r²SCAN+rVV10 gives Bi2Th5S13 (P-3m1) an E_form of -1.69 eV/atom. r2SCAN gives DyB2C2 (P4/mbm, No. 127) a C p-projected N(EF) of 0.026 per eV per atom of any kind. r2SCAN predicts that tricobalt phosphide (Co3P) (Cmcm, No. 63) has an E_form of -0.23 eV/atom. HSE06 gives BiMgBa2Sb (Cmc2_1, No. 36) a computed VBM–CBM gap of 1.08 eV. r2SCAN gives β-diniobium nitride a net spin moment of 0.00 μB per atom. r2SCAN predicts that Ca3Cs2Ge8 (R-3, No. 148) has a net spin moment of 0.00 μB per atom. HSE06 gives potassium sulfate (K2SO4) (P6_3mc, No. 186) a computed VBM–CBM gap of 6.39 eV. r2SCAN gives NiFeB (Ima2, No. 46) a max. atomic moment of 2.47 μB, a magnetization of 1.21 T, a magnitude of the spin polarisation P at the Fermi energy of 56 % and a min(E_non-FM) − EFM of 67 meV per magnetic atom. r²SCAN+U predicts that V2NbFeO8 (Cmmm, No. 65) has a max. atomic moment of 3.98 μB, a magnetization of 0.00 T and a min(E_non-FM) − EFM of -33 meV per magnetic atom. r²SCAN+U+rVV10 predicts that MnGaO2(OH)·H2O (Pc) has an E_form of -1.54 eV/atom. r²SCAN+rVV10 gives LuK3I6 (C2, No. 5) a net spin moment of 0.00 μB per atom. r²SCAN+rVV10 gives CuLiAs (P4/nmm, No. 129) (spin-restricted) an E_form of -0.43 eV/atom. HSE06 predicts that AlTlSCl2 (Pnma, No. 62) has a computed minimum direct band gap of 2.67 eV. PBEsol+U+V (U and V by linear response) gives CrNiKF6 (F-43m, No. 216) (element: Ni) a highest PBEsol+U+V on-site magnetic moment of 2.42 μB. r2SCAN gives AlCuTm (P-62m, No. 189) an E_form of -0.52 eV/atom. derived from the RPA on formation and cohesion (on PBEsol's orbitals) gives LiPd3 (Pm-3m) a RPA formation energy per Li atom of -1.00 eV. r²SCAN+rVV10 predicts that NbIBr3 (P-1, No. 2) has an atomic volume of 30.7 Å3/atom. r²SCAN+rVV10 predicts that TaCsO2Cl2 (P-62m, No. 189) has a bulk elastic modulus of 37 GPa. PBE predicts that sodium tungstate (Na2WO4) (Fddd, No. 70) has a theoretical density of 4.35 g/cm³, an energy relative to competing phases of 23 meV atom⁻¹ and a cohesion energy of 5.44 eV/atom. r²SCAN+rVV10 predicts that RhAgP2S6 (P-31c, No. 163) has an E_form of -0.35 eV/atom. r2SCAN gives ZnHgTiZr (F-43m, No. 216) a computed VBM–CBM gap of 0.00 eV. r2SCAN predicts that mawbyite (PbFe2As2O10H2) has a shear elastic modulus of 46 GPa and a modulus of elasticity of 119 GPa. r²SCAN+D3 gives OsC2O2I3 (Cm, No. 8) a lattice energy of 172.4 kJ mol⁻¹. r2SCAN gives EuGeSi (P-3m1, No. 164) a theoretical density of 6.26 g/cm³, an energy relative to competing phases of 21 meV atom⁻¹, a cohesion energy of 4.15 eV/atom and a density of states at the Fermi level of 0.24 per eV per atom.